DFT results

We ran HSE06 on r2SCAN geometries on an In atom (bonded to 6 O; 3.79 Å from the defect) at an O vacancy (charge 0; the missing O was bonded to 1 In, 1 Ga and 1 Zn; nearest metals Zn at 2.2 Å, In at 2.2 Å, Ga at 2.6 Å, Zn at 3.2 Å and Zn at 3.3 Å) in underdense amorphous InGaZnO$_4$ of density 5.53 g/cm³ (remark: such values missed their lab check, which had only other elements; a learned potential made the glass; it may ionize in a larger cell; the sign means little, as η is near 1) and found that its ¹¹⁵In nuclear quadrupole coupling constant (C_Q) is 240 MHz.
We ran r²SCAN on an In atom (bonded to 5 O; to 6 O without the defect; 2.38 Å from the defect) at an O vacancy holding one H (charge +1; as H on metal; the missing O was bonded to 4 In; nearest metals In at 2.1 Å, In at 2.1 Å, In at 2.4 Å, In at 2.5 Å and In at 3.6 Å) in amorphous indium-zinc oxide (1:1 In:Zn) (remark: such values missed their lab check, which had only other elements; a learned potential made the glass) and found that its ¹¹⁵In nuclear quadrupole coupling constant (C_Q) is 250 MHz and its asymmetry parameter of the nuclear quadrupole interaction is 0.87.
When an In atom (bonded to 5 O and 2 H; to 6 O without the defect; 2.17 Å from the defect) at an O vacancy holding two H (charge 0; as two H on metals; the missing O was bonded to 3 In and 1 Ga; nearest metals In at 2.2 Å, In at 2.2 Å, In at 2.2 Å, Ga at 2.3 Å and In at 3.1 Å) in amorphous indium gallium zinc oxide with an atomic ratio of In:Ga:Zn = 4:1:1 is calculated with r²SCAN (remark: such values missed their lab check, which had only other elements; a learned potential made the glass), the ¹¹⁵In nuclear quadrupole coupling constant (C_Q) is 129 MHz and the asymmetry parameter of the nuclear quadrupole interaction is 0.57.
When an In atom (bonded to 6 O; 3.01 Å from the defect) at interstitial H (charge -1; as H on metal; nearest metals In at 1.8 Å, In at 2.0 Å, In at 2.2 Å, In at 3.0 Å and In at 3.4 Å) in amorphous In$_2$O$_3$ (a-In$_2$O$_3$) is calculated with HSE06 on r2SCAN geometries (remark: such values missed their lab check, which had only other elements; a learned potential made the glass; usually not the lowest form at this charge; includes a lasting rearrangement of the glass; the sign means little, as η is near 1), the ¹¹⁵In nuclear quadrupole coupling constant (C_Q) is 156 MHz.
We ran r2SCAN with semicore states on an In atom (bonded to 6 O at 2.15 to 2.25 Å) in amorphous indium gallium zinc oxide with an atomic ratio of In:Ga:Zn = 10:1:1 (non-defective cell, melt-quench realization 1) (remark: such values missed their lab check, which had only other elements; a learned potential made the glass) and found that its ¹¹⁵In nuclear quadrupole coupling constant (C_Q) is 151 MHz.
When an In atom (bonded to 5 O; 2.78 Å from the defect) at interstitial H (charge -1; as H on metal; nearest metals In at 1.8 Å, Zn at 2.3 Å, In at 2.8 Å, Zn at 3.0 Å and Zn at 3.1 Å) in amorphous indium gallium zinc oxide with an atomic ratio of In:Ga:Zn = 4:2:3 is calculated with HSE06 on r2SCAN geometries (remark: such values missed their lab check, which had only other elements; a learned potential made the glass; usually not the lowest form at this charge), the ¹¹⁵In nuclear quadrupole coupling constant (C_Q) is 124 MHz.
We ran LAK on r2SCAN geometries on an In atom (bonded to 5 O; to 6 O without the defect; 3.23 Å from the defect) at an O vacancy holding two H (charge 0; as two H on metals; the missing O was bonded to 3 In and 1 Ga; nearest metals Ga at 1.9 Å, In at 2.3 Å, In at 2.3 Å, In at 2.4 Å and In at 3.5 Å) in amorphous indium gallium zinc oxide with an atomic ratio of In:Ga:Zn = 5:1:3 (remark: such values missed their lab check, which had only other elements; a learned potential made the glass) and found that its ¹¹⁵In nuclear quadrupole coupling constant (C_Q) is -166 MHz.